HSE06 hybrid DFT predicts that ScAgZnAl in F-43m, cubic has a density of states within about 0.2 eV of the Fermi level of 0.257 states/eV per atom, a mean Fermi velocity of 9.467 10⁵ m/s, a shear modulus (Hill average) of 37.65 GPa, a Young's modulus (Hill average) of 99.46 GPa, an elastic constant C11 of 117.0 GPa and an elastic constant C12 of 80.35 GPa. GGA-PBEsol predicts that antiperovskite Lu3AlC has a density of states within about 0.2 eV of the Fermi level of 0.216 states/eV per atom, a shear modulus (Hill average) of 78.02 GPa, a Young's modulus (Hill average) of 183.2 GPa, an elastic constant C11 of 210.5 GPa, an elastic constant C12 of 35.23 GPa and an elastic constant C44 of 72.19 GPa. PBEsol+SOC gives Gd2C in R-3m (-2% uniaxial strain along [0001]) a density of states within about 0.2 eV of the Fermi level of 0.651 states/eV per atom, a largest spin moment on one atom of 6.947 μB and a largest orbital moment on one atom, in size of 0.007 μB. MS2 predicts that VBSbO in P4/nmm, tetragonal (keeping the VBAsO lattice) has a density of states within about 0.2 eV of the Fermi level of 0.443 states/eV per atom, a spin polarisation near the Fermi level of 36.04 % and a largest spin moment on one atom of 2.061 μB.